First-principles data

## ordered MgTe0.25S0.25Se0.5 (P2/m)
PBE+D3(BJ) results
remark: doubtful: it includes the strain energy of another functional's geometry
formation energy referenced to the R-3m phases of Mg2SSe and Mg2TeSe: 38.64 meV atom⁻¹